Computed values

DFT-r2SCAN gives germanium-site silicon (Si$_{\mathrm{Ge}}$) in ordered Sn$_{0.5}$Ge$_{0.5}$ (No. 12) (under +4.5% of biaxial strain in the (010) plane, 5.56% Si) a near-Fermi-level density of states (DOS, window half-width ≈ 0.4 eV) of 0.420 states/eV per atom.